Computed values

1. bare Ru(0001), reaction RuCp2 → C10H9Ru* + H* (by C-H scission; RuCp2 = bis(cyclopentadienyl)ruthenium) at a full inhibitor layer of acetylacetone (enol) (bound by Hacac → C5H7O2* + ½ H2; 2.5 per nm²), 1.57 nm² cell, gas at 10 Pa: transition-state theory on rev-vdW-DF2//r2SCAN+rVV10 (remark: not checked against measurements; the inhibitors move aside, over an unknown barrier; with estimated vibrations) kB T² d ln k/dT for the reaction from the adsorbed state at 250 °C 1.24 eV, log10[k(250 °C)/s⁻¹] for the adsorbed precursor state reacting 0.1, log10 of the back-reaction rate constant in s⁻¹ at 250 °C 10.2, log10 of the probability of reaction per gas-surface collision at 250 °C -10.5
2. amorphous HfO₂ with 6.7 OH/nm², reaction [C2H5S]* + HfCl4 → Cl* + [C2H5S]HfCl3 at a full inhibitor layer of ethanethiol (bound by EtSH + OH* → C2H5S* + H2O; 3.3 per nm²), less one molecule per cell,, in-plane cell area 1.19 nm², pressure of the gas 10 Pa: transition-state theory on HSE06-D3(BJ)//r2SCAN+rVV10 (remark: not checked against measurements; from a constrained structure, not a true saddle; one patch of a glass that a learned potential made; the true top may be higher; with estimated vibrations) kB T² d ln k/dT for the reaction from the adsorbed state at 250 °C 1.17 eV, log10[k(250 °C)/s⁻¹] for the adsorbed precursor state reacting 1.8, log10 of the probability of reaction per gas-surface collision at 250 °C -0.1
3. pristine Cu(111), reaction RuO4 → RuO4* (between the inhibitors) at a full inhibitor layer of 1,2,4-triazole (bound by triazole → C2H2N3* + ½ H2; 5.4 per nm²), in-plane cell area 1.48 nm², pressure of the gas 10 Pa: transition-state theory on rev-vdW-DF2//r2SCAN+rVV10 (remark: not checked against measurements; from a constrained structure, not a true saddle; the inhibitors move aside, over an unknown barrier; the top may be a constrained point on the way into the layer; with estimated vibrations) kB T² d ln k/dT for the reaction from the adsorbed state at 250 °C 0.49 eV, log10[k(250 °C)/s⁻¹] for the adsorbed precursor state reacting 7.4, log10 of the probability of reaction per gas-surface collision at 250 °C -5.6
4. amorphous SiO₂ with 4.1 OH/nm², reaction Ru(tmm)(CO)3 → Ru(tmm)(CO)2* + CO (Ru(tmm)(CO)3 = tricarbonyl(trimethylenemethane)ruthenium) at a full inhibitor layer of butanoic acid (bound by nPrCOOH + OH* → C4H7O2* + H2O; 3.4 per nm²), in-plane cell area 1.45 nm², pressure of the gas 10 Pa: transition-state theory on r2SCAN+rVV10 (remark: not checked against measurements; an unconfirmed saddle; one patch of a glass that a learned potential made; the slab has a lower form; with estimated vibrations) kB T² d ln k/dT for the reaction from the adsorbed state at 250 °C 1.93 eV, log10 of the forward prefactor in s⁻¹ at 250 °C, with the adsorbed state as the initial state 11.9, log10[k(250 °C)/s⁻¹] for the adsorbed precursor state reacting -6.6, log10 of the back-reaction rate constant in s⁻¹ at 250 °C 11.5, log10 of the probability of reaction per gas-surface collision at 250 °C -18.6
5. β-Si₃N₄(0001) with surface group densities of 6.0 nm⁻² (OH) and 6.0 nm⁻² (NH), reaction O-H* + Ru(dmbd)(CO)3 → O-Ru(CO)3(dmbd·H)* (Ru(dmbd)(CO)3 = tricarbonyl(2,3-dimethylbutadiene)ruthenium), in-plane cell area 1.50 nm², pressure of the gas 10 Pa: transition-state theory on r2SCAN+rVV10 (remark: this method missed its lab check on sticking probabilities; the saddle may be that of another motion; the slab has a lower form) kB T² d ln k/dT for the reaction from the adsorbed state at 250 °C 1.23 eV, log10 of the forward prefactor in s⁻¹ at 250 °C, with the adsorbed state as the initial state 12.5, log10[k(250 °C)/s⁻¹] for the adsorbed precursor state reacting 0.7, log10 of the back-reaction rate constant in s⁻¹ at 250 °C 3.7, log10(forward TOF / s⁻¹) at 250 °C, without the back reaction -7.9
6. pristine W(110), reaction MoF6 → MoF5* + F* at a full inhibitor layer of pyridine (bound by pyridine → C5H4N* + ½ H2; 4.7 per nm²), less one molecule per cell,, in-plane cell area 1.48 nm², pressure of the gas 10 Pa: transition-state theory on rev-vdW-DF2//r2SCAN+rVV10 (remark: not checked against measurements; from a constrained structure, not a true saddle; the adsorbed precursor is ionized, so this holds only at about one per cell; the inhibitors move aside, over an unknown barrier; the rate leaves out the wait in a deeper state, so may be far too fast; the top may be a constrained point on the way into the layer; with estimated vibrations) kB T² d ln k/dT for the reaction from the adsorbed state at 400 °C 0.20 eV, log10[k(400 °C)/s⁻¹] for the adsorbed precursor state reacting 10.7
7. amorphous Al₂O₃ with 7.2 OH/nm², reaction O-H* + WF6 → O-WF5* + HF at a full inhibitor layer of bis(dimethylamino)dimethylsilane (bound by SiMe2(NMe2)2 + H* → SiC4H12N* + C2H7N; 1.8 per nm²), less one molecule per cell,, in-plane cell area 1.11 nm², pressure of the gas 10 Pa: transition-state theory on rev-vdW-DF2//r2SCAN+rVV10 (remark: not checked against measurements; one patch of a glass that a learned potential made; the slab has a lower form; with estimated vibrations) kB T² d ln k/dT for the reaction from the adsorbed state at 400 °C 0.66 eV, log10[k(400 °C)/s⁻¹] for the adsorbed precursor state reacting 8.3, log10 of the probability of reaction per gas-surface collision at 400 °C -4.0
8. bare TiN(100), reaction Mo(NtBu)2(NMe2)2 → Mo(NtBu)2(NMe2)* + NMe2* (Mo(NtBu)2(NMe2)2 = bis(tert-butylimido)bis(dimethylamido)molybdenum) at a full inhibitor layer of pyridine (bound by pyridine → C5H4N* + ½ H2; 4.5 per nm²), 1.78 nm² cell, gas at 10 Pa: transition-state theory on rev-vdW-DF2//r2SCAN+rVV10 (remark: not checked against measurements; a structure isn't fully relaxed; from a constrained structure, not a true saddle; with estimated vibrations) kB T² d ln k/dT for the reaction from the adsorbed state at 250 °C 4.17 eV, log10[k(250 °C)/s⁻¹] for the adsorbed precursor state reacting -31.6, log10 of the probability of reaction per gas-surface collision at 250 °C -46.6